Simulation summary

Si: the Si(001) surface with 3 P and 3 H added, and 2 Si removed, structure bd3f89
functional: PBEsol
energy from the start: -3.21 eV